Calculations on cubic BaO3Ti (+3.6% shear strain between [001] and [110]) with DFT-r2SCAN yield a calculated band gap of 2.08 eV. In the lab, unstrained BaO3Ti (Pm-3m) shows a band gap of 3.41 eV (thermal gap from high-temperature equilibrium conductivity (above 600 C), conductivity minimum vs PO2).